amorphous InGaZnO4 of low density (5.53 g/cm³), O atom (neighbours Ga at 1.84 Å (which has 3 O), Zn at 1.95 Å (4 O), In at 2.16 Å (6 O); 3.06 Å from the defect) at an O vacancy (charge 0; the missing O was bonded to 1 In, 2 Ga and 1 Zn; nearest metals Ga at 1.7 Å, Zn at 1.8 Å, In at 2.4 Å, Ga at 2.5 Å and Ga at 3.4 Å), 1 eV broadening, energy scale calibrated to ZnO's measured peak | r²SCAN with half a core hole (remark: not checked against measurements; a learned potential made the glass) | σ_peak (O K-edge absorption, 1st of 3 peaks) 0.70 Mb | O K-edge XAS intensity at the top of peak 2 of 3 (as a cross section) 0.88 Mb | O K-edge NEXAFS cross section at the 3rd of 3 maxima 0.74 Mb